DFT results

Cu9O10 (C2/m), (100) surface; r2SCAN+U+rVV10; work function 6.56 eV
YSi3 (#63), (150)-oriented surface; r2SCAN+rVV10; work function 4.02 eV